Sm3S4 (I-43d), on the lattice of La3S4
functional: PBEsol
avg. NN distance rNN: 2.879 Å
mean distance between the samarium site and the 8 closest atoms: 2.983 Å